Al$_{6}$Cu$_{3}$ScHf$_{2}$ (C2/m) | PET-MAD-S 1.6 (machine-learned potential) | polycrystalline shear modulus in the Voigt-Reuss-Hill approximation 70.55 GPa | isotropic Young's modulus in the Voigt–Reuss–Hill (VRH) scheme 172.7 GPa | largest normal-mode wavenumber at the simulation cell's Brillouin-zone center 392.8 cm-1 | HfCuAl$_{2}$–ScCuAl$_{2}$ mixing energy (P4/mmm endmembers as reference) -6.550 meV/atom | ν$_{H}$ 0.224 | longitudinal wave velocity of the polycrystalline aggregate 5.470 km s⁻¹
Mn6Zn2CN (Fm-3m) | MACE-MPA-0 (machine-learned potential) | polycrystalline shear modulus in the Voigt-Reuss-Hill approximation 74.59 GPa | isotropic Young's modulus in the Voigt–Reuss–Hill (VRH) scheme 188.9 GPa | largest normal-mode wavenumber at the simulation cell's Brillouin-zone center 579.7 cm-1 | Mn$_{3}$ZnC–Mn$_{3}$ZnN mixing energy (Pm-3m endmembers as reference) 1.430 meV/atom | ν$_{H}$ 0.267 | longitudinal wave velocity of the polycrystalline aggregate 5.799 km s⁻¹